Task: estimate the r2SCAN+rVV10 result for Cs$_3$Gd$_2$Br$_9$ (cesium gadolinium bromide) in No. 167.
Answer: net magnetization 0.00 Bohr magnetons per atom

Q: What does r2SCAN give for HfPd$_5$Sb (hafnium palladium antimonide) in No. 123?
A: The average Bader charge of Hf is 1.87 e, the average Bader charge of Pd is -0.46 e and the average Bader charge of Sb is 0.43 e.

Task: estimate the r2SCAN result for AgAu2Cd4 in R-3m.
Answer: closest Au–Cd contact distance 2.77 Å and closest Ag–Cd contact distance 2.90 Å

Q: What does r2SCAN give for Rh$_8$Pt intermetallic in No. 139?
A: The density of states at the Fermi level is 1.32 per eV per atom.

Task: estimate the r2SCAN result for GeNbS$_2$ in No. 194.
Answer: unscreened Drude plasma energy 3.97 eV, minimum unscreened plasma energy over polarizations 2.24 eV, fraction of incident sunlight absorbed by an opaque specimen 53 %, light transmittance τ$_v$ of a 10 nm layer 35 %, width of the hyperbolic frequency range 0.31 eV and mean imaginary part of the interband dielectric function from 800 to 2500 nm 13

Task: estimate the r2SCAN result for Zr$_3$Pt$_5$ intermetallic in No. 123.
Answer: N(E$_F$) including spin-orbit coupling 0.40 per eV per atom and atomisation energy per atom including spin-orbit effects 6.41 eV/atom

Task: estimate the r2SCAN result for SrCaF$_4$ (strontium calcium fluoride) in No. 141.
Answer: distance to the convex hull 14 meV/atom, cohesion energy 5.46 eV/atom and density ρ 3.82 g/cm^3

Q: What does r2SCAN give for BaDy2CuO5 in Pnma?
A: The non-4f contribution to the total magnetic moment is 0.00 μB per formula unit.

Task: estimate the r2SCAN result for Nb2V3W6 in C2/m.
Answer: calculated band-gap energy (incl. SOC) 0.00 eV

Task: estimate the r2SCAN result for La$_5$Ge$_2$As in No. 140.
Answer: formation energy per atom -0.94 eV/atom

Q: What does r2SCAN+rVV10 shifted to the HSE06 gap give for C$_7$H$_5$N in No. 7?
A: The refractive index at 589 nm in a direction 21° from the a axis is 1.59, the refractive index along the b axis at 589 nm is 1.99 and the index of refraction at 589 nm for light polarized 26° from the c-axis is 2.07.

Task: estimate the r2SCAN result for SrIn$_2$ intermetallic in No. 194.
Answer: single-crystal elastic constant C11 85.3 GPa, single-crystal elastic constant C12 30.9 GPa, single-crystal elastic constant C13 17.8 GPa, single-crystal elastic constant C33 60.4 GPa and single-crystal elastic constant C44 39.7 GPa